Simulation summary

At the HSE06 level, Au₇Mn₂ (P3̄1m) (remark: not the ground state) shows a magnetic moment of 1.0 μB/atom.

According to r2SCAN, TiV₃Mn₄ (C2/m) (remark: doubtful) has a magnetic moment of 0.1 μB/atom.

According to WC, CuAl2-type FeSn₂ (-0.8% biaxial strain in the (001) plane) has a magnetic moment of 0.5 μB/atom.

According to r2SCAN, Li₃MgCr₂Pd₁₈ (I4mm) (remark: not the ground state) has a magnetic moment of 0.3 μB/atom.

According to r2SCAN, FeRuPd2 (P3m1) (remark: doubtful) has a magnetic moment of 0.6 μB/atom.

According to PBEsol, RuCo₅Cu₂ (Immm) (+4.5% shear strain between [001] and [100]) has a magnetic moment of 1.0 μB/atom.

At the r2SCAN level, Cr₃GaC₂ (P6₃/mmc) shows a magnetic moment of 0.8 μB/atom.

At the r2SCAN level, ordered V₃Al₀.₅Ga₀.₅ (P4̄m2) (-1.5% biaxial strain in the (001) plane) shows a magnetic moment of 0.4 μB/atom.

At the r2SCAN level, MnCo₄Al₂Cd (Pmmm) (on the lattice of MnCo4Al2In) shows a magnetic moment of 0.8 μB/atom.

At the HSE06 level, Sc₅Co₄Sb (P4/mmm) (remark: doubtful: it relaxed to a cell whose proportions differ from the given one's by over 8%) shows a magnetic moment of 0.2 μB/atom.

At the HSE06 level, CrTi₂NbN₄ (I4̄m2) shows a magnetic moment of 0.4 μB/atom.

In the lab, CoPd (Fm-3m) shows a saturation moment per atom of 1.16 μB (extrapolated to 0 K and infinite field, magnetic induction). According to SCAN, CoPd (Pm-3m) has a magnetic moment of 1.2 μB/atom.

At the r2SCAN level, Ru₅CoNi₂ (I4/mmm) shows a magnetic moment of 0.3 μB/atom.

At the PBEsol level, MnCo2InN (P4/mmm) shows a magnetic moment of 0.7 μB/atom.

At the r2SCAN level, CrTa₄NbSi₆ (P2/m) shows a magnetic moment of 0.2 μB/atom.

At the HSE06 level, MnPtNi₄ (Cmmm) shows a magnetic moment of 1.3 μB/atom.

According to optB88-vdW, LaMnP₂ (R3̄m) (on the lattice of LaTiP2) has a magnetic moment of 0.7 μB/atom.

According to r2SCAN, Fe₂Ru₉Au (P4/mmm) (remark: doubtful) has a magnetic moment of 0.0 μB/atom.

According to MS1, AgCo4 (I4/m) (+3% biaxial strain in the (001) plane) has a magnetic moment of 1.4 μB/atom.

According to WC, InFeGaF₆ (C2) (spins up-up-down-down) has a magnetic moment of 0.0 μB/atom.

At the r2SCAN level, MnNi₃Pt (I4mm) (remark: not the ground state) shows a magnetic moment of 1.3 μB/atom.

Experimentally, Ni3Al (Pm-3m) has a saturation moment per atom of 0.0575 μB (L12). According to r2SCAN, gamma′-Ni3Al (Pm-3m) has a magnetic moment of 0.2 μB/atom.

According to WC, TiCo₄Pt (F4̄3m) (remark: doubtful) has a magnetic moment of 0.9 μB/atom.

At the PBEsol level, TiMnIrNi (P42/mmc) (remark: doubtful: it relaxed to a cell whose proportions differ from the given one's by over 8%) shows a magnetic moment of 0.6 μB/atom.

According to PBEsol, DyRu₂BP (Cmcm) (-1.5% biaxial strain in the (001) plane) has a magnetic moment of 1.0 μB/atom.

According to r2SCAN, VW₃O₈ (Immm) (-3.6% uniaxial strain along [001], other dimensions held) has a magnetic moment of 0.1 μB/atom.

According to r2SCAN, K₂CoTe₂ (Ibam) (spins ferromagnetic) has a magnetic moment of 0.6 μB/atom.

At the r2SCAN level, Na2MnF6 (P-31m) (spins alternating (10-10) planes) shows a magnetic moment of 0.0 μB/atom.

Measurements on VFe (CuZn type, Pm-3m) find a saturation moment per atom of 0.49 μB (0 K, ordered state). According to r2SCAN, VFe (P4/mmm) (remark: doubtful) has a magnetic moment of 0.4 μB/atom.

At the TM level, NbVBr6 (Fm-3m) (at 1 GPa) shows a magnetic moment of 0.2 μB/atom.

According to OFR2, VPt₂S₆ (P3̄m1) (at 8 GPa) has a magnetic moment of 0.1 μB/atom.

According to PBEsol, Rb₃ErV₂O₈ (P3̄m1) (+2.4% biaxial strain in the (11-20) plane, other dimensions held) (remark: not the ground state) has a magnetic moment of 0.2 μB/atom.